Calculated properties

| Compound | Space group | Functional | Mean spacing of the layers [Å] |
|---|---|---|---|
| Ge5SiP6 | Cm | PBE+D3(BJ) | 5.997 |
| ordered W0.5Mo0.5S2 | Cm | PBE+D3(BJ) | 6.011 |
| W2S3Se | Cm | PBE+D3(BJ) | 6.147 |
| Hf3TiS8 | P2/m | PBE+D3(BJ) | 5.709 |
| Sn3S2Se4 | C2/m | PBE+D3(BJ) | 5.965 |
| ordered InSe0.75S0.25 | C2/m | r²SCAN+D3(BJ) | 8.418 |
| Sn3PtSe8 | C2/m | rev-vdW-DF2 | 5.919 |
| Sn2BiSb3Te8 | Pm | rev-vdW-DF2 | 13.87 |
| WSTe | Cm | PBE+D3(BJ) | 6.734 |
| HfZrSnSe6 | Cm | PBE+D3(BJ) | 6.077 |
| Zr2WTiSe8 | C2/m | rev-vdW-DF2 | 6.141 |
| In2Sb2Se3Te3 | Cm | PBE+D3(BJ) | 9.562 |
| In3Se2S | Cm | PBE+D3(BJ) | 8.203 |
| PtSSe | P2_1/m | PBE+D3(BJ) | 4.744 |
| W2Mo3S3Se7 | Cm | r²SCAN+D3(BJ) | 6.437 |
| ordered MoS1.5Se0.5 | C2/m | r²SCAN+D3(BJ) | 6.275 |